| Compound | Case | Theory | Remark | Result |
|---|---|---|---|---|
| reaction Mo(CH2CCH2)Cp(CO)2* → MoCp(CO)2* + CH2CCH2* on Mo(321) | - | harmonic transition-state theory on rev-vdW-DF2 | this method missed its lab check on barriers; the barrier may be too low, as DFT didn't follow the whole path | log10 of the forward rate coefficient in s⁻¹ at 200 °C 2.8; log10 of the forward rate coefficient in s⁻¹ at 300 °C 4.8; log10 of the forward rate coefficient in s⁻¹ at 400 °C 6.1; base-10 logarithm of the per-site reverse rate constant in s⁻¹ at 300 °C and unit coverages -3.0 |
| elementary step CCHCHCHCCHCHC* → CCHCHCHC* + CHCHC* on Rh(111) at an I precoverage of 3.0 nm⁻² | 1.01 nm² cell | harmonic transition-state theory on r²SCAN+rVV10//rev-vdW-DF2 | the same calculation in rev-vdW-DF2 missed its lab check on clean surfaces' barriers; the slab's lower magnetic state isn't used | log10 of the forward rate coefficient in s⁻¹ at 200 °C 0.9; log10 of the forward rate coefficient in s⁻¹ at 300 °C 3.2; log10 of the forward rate coefficient in s⁻¹ at 400 °C 4.8; base-10 logarithm of the per-site reverse rate constant in s⁻¹ at 300 °C and unit coverages -1.6 |
| F-transfer step from adsorbed CF3 to the Ru(0001) surface, CF3* → CF2* + F* | - | harmonic transition-state theory on RPBE//rev-vdW-DF2 | - | log10 of the forward rate coefficient in s⁻¹ at 200 °C 11.3; log10 of the forward rate coefficient in s⁻¹ at 300 °C 11.6; log10 of the forward rate coefficient in s⁻¹ at 400 °C 11.8; base-10 logarithm of the per-site reverse rate constant in s⁻¹ at 300 °C and unit coverages 7.7 |
| step in which adsorbed Ir(CH2CHCH2)2 and adsorbed O react to give adsorbed Ir(CH2CHCH2)(CH2CCH2) and adsorbed OH on Ir(111) | - | harmonic transition-state theory on rev-vdW-DF2 | this method missed its lab check on barriers; the barrier may be far too high, as the path may not begin at the reactant's lowest pose | log10 of the forward rate coefficient in s⁻¹ per surface site at 200 °C, for unit coverages of the reactants -1.1; log10 of the forward rate coefficient in s⁻¹ per surface site at 300 °C, for unit coverages of the reactants 1.5; log10 of the forward rate coefficient in s⁻¹ per surface site at 400 °C, for unit coverages of the reactants 3.2; base-10 logarithm of the per-site reverse rate constant in s⁻¹ at 300 °C and unit coverages 1.1 |